Calculated properties

crystal	symmetry	functional	exfoliation energy [meV/Å²]
CuS4O13	P-1	r2SCAN+U+rVV10	12.6